Computed values

Si, Bi–vacancy pair (Bi$_{Si}$–V$_{Si}$), in its lowest form at each charge
functional: HSE06
remark: the spin is unsure; it may have changed its form
transition level above the valence band top at -2% biaxial strain in the (001) plane in the most favourable orientation (0/-1): 0.872 eV